Simulation summary

Calculations on MgNiCu (Imma) with LDA yield an electronic DOS in a window of about ±0.2 eV centered on the Fermi energy of 0.549 states/eV per atom.